bare Ru(0001), reaction Hf(NMe2)4 → C8H23HfN4* + H* (by C-H scission; Hf(NMe2)4 = tetrakis(dimethylamido)hafnium) at a full inhibitor layer of acetic acid (bound by AcOH → C2H3O2* + ½ H2; 7.6 per nm²), less one molecule per cell,, 1.57 nm² cell
functional: rev-vdW-DF2//r2SCAN+rVV10
remark: not checked against measurements; a product has no bond to the surface, and might desorb
reaction energy (from the separated reactants to the adsorbed products): 0.45 eV

the reaction MoCl4* + Al* → MoCl3* + AlCl* on Mo(110)
functional: RPBE//rev-vdW-DF2
remark: this method puts whole depositions too far uphill
reaction energy (each species adsorbed separately): -0.05 eV